DFT results

clean (110) surface of molybdenum, C atom (bonded to 3 H and N; one of 6 alike) of intact adsorbed ZrCp(NMe2)3, surface coverage 0.89 nm⁻² by PBEsol ΔSCF on r²SCAN+rVV10 geometries (remark: not checked against measurements) -> C 1s photoemission binding-energy shift ΔEb from the C site bonded to 3 H and N in the gas-phase (C5H5)Zr(NMe2)3 precursor, corrected by adding the surface's pre-adsorption work function -0.37 eV
α-cristobalite SiO2(101) with 4.9 Q³ silanols/nm², C atom (in C3H9AlNO; bonded to 3 H and C; one of 2 alike) of the adsorbed product of the step O-AlMe(OiPr)* + NH3 → O-Al(NH2)(OiPr)* + CH4 (earlier: AlMe2(OiPr) monomer binds at O-H and loses Me as CH4), surface coverage 0.61 nm⁻² by HSE06 ΔSCF on r²SCAN+rVV10 geometries (remark: not checked against measurements; the product may have lower forms) -> C 1s BE shift from gas-phase Al(CH3)2(OiPr) (reference atom: C bonded to 3 H and C) -0.23 eV
Ir(111), with a quarter layer of O in fcc hollows (2×2), C atom (bonded to H and 2 C; C-C 1.38 to 1.48 Å) of intact adsorbed MgCp2, coverage 0.98 per nm² by RPBE ΔSCF on r²SCAN+rVV10 geometries (remark: not checked against measurements; partly dissociated, with a bond stretched by over 18%) -> core-level C 1s binding-energy shift (relative to C bonded to H, 2 C and Mg in gaseous MgCp2, after adding the adsorbate-free surface's work function) -0.69 eV
fluorinated (-111) facet of m-HfO2 (θ_F = 18.3 nm⁻²), C atom (bonded to 3 H and C; one of 2 alike) of intact adsorbed iPrOH, surface coverage 0.76 nm⁻² by r²SCAN ΔSCF on r²SCAN+rVV10 geometries (remark: not checked against measurements; the surface is metastable, as it has a lower form; a bond of the surface opens) -> core-level C 1s binding-energy shift (relative to C bonded to 3 H and C in gaseous iPrOH) 0.31 eV, initial-state part of the C 1s shift (relative to C bonded to 3 H and C in gaseous iPrOH) 1.24 eV, final-state (screening) part of the C 1s shift (relative to C bonded to 3 H and C in gaseous iPrOH) -0.93 eV